Simulation summary

transition-state theory on HSE06-D3(BJ)//r2SCAN+rVV10 run on amorphous SiO2 with 4.1×10¹⁴ OH/cm², reaction [C2H3O2]* + CoCp(CO)2 → [C2H3O2]Co(C5H5)(CO)* + CO (CoCp(CO)2 = dicarbonyl(cyclopentadienyl)cobalt) at a full inhibitor layer of acetic acid (bound by AcOH + OH* → C2H3O2* + H2O; 3.4 per nm²), less one molecule per cell,, lateral cell area 1.45 nm², under 10 Pa of gas (remark: not checked against measurements; a structure isn't fully relaxed; one patch of a glass that a learned potential made; the slab has a lower form; with estimated vibrations) finished: E_A (Arrhenius) for volatile product desorption at 250 °C = 0.26 eV, common logarithm of k_des in s⁻¹ for the volatile product at 250 °C = 12.4
transition-state theory on HSE06-D3(BJ)//r2SCAN+rVV10 run on amorphous Si3N4 with surface densities of 4.3 NH2 and 4.3 NH per nm², reaction CCTBA → Co2(CO)5(C6H10)* + CO (CCTBA = dicobalt hexacarbonyl tert-butylacetylene), lateral cell area 1.16 nm², under 10 Pa of gas (remark: not checked against measurements; a lower, reacted state exists; its edge-sharing tetrahedra may be unusually reactive; one patch of a glass that a learned potential made; the reference surface relaxed to a lower form; the slab has a lower form) finished: E_A (Arrhenius) for volatile product desorption at 250 °C = 0.18 eV, common logarithm of k_des in s⁻¹ for the volatile product at 250 °C = 12.3
transition-state theory on rev-vdW-DF2//r2SCAN+rVV10 run on HfO2(-111) (monoclinic, chlorinated, terminal Cl 2.3/nm², bridging Cl 6.9/nm²), reaction Cl* + HfCp(NMe2)3 → NMe2* + Hf(C5H5)Cl(NMe2)2 (HfCp(NMe2)3 = (cyclopentadienyl)tris(dimethylamido)hafnium), lateral cell area 1.31 nm², under 10 Pa of gas (remark: not checked against measurements; includes the strain of a crowded layer) finished: E_A (Arrhenius) for volatile product desorption at 250 °C = 0.54 eV, common logarithm of k_des in s⁻¹ for the volatile product at 250 °C = 12.8